Computed values

We ran the Bethe-Salpeter equation for an X-ray absorption spectrum (on r2SCAN's bands) on Li3(O2)F in R-3c and found that its BSE-calculated cross-section σ at the first peak of the oxygen K-edge NEXAFS spectrum is 5.75 Mb.

We ran the Bethe-Salpeter equation for an X-ray absorption spectrum (on r2SCAN's bands) on Rb2WOF6 in Cm, monoclinic and found that its BSE-calculated cross-section σ at the first peak of the oxygen K-edge NEXAFS spectrum is 5.08 Mb.

We ran the Bethe-Salpeter equation for an X-ray absorption spectrum (on r2SCAN's bands) on Bi2OI4 in P-1, triclinic (element: O) and found that its BSE-calculated cross-section σ at the first peak of the oxygen K-edge NEXAFS spectrum is 2.82 Mb.

We ran the Bethe-Salpeter equation for an X-ray absorption spectrum (on r2SCAN's bands) on K4Hf2(O2)F10 in Pnnm, orthorhombic and found that its BSE-calculated cross-section σ at the first peak of the oxygen K-edge NEXAFS spectrum is 6.01 Mb.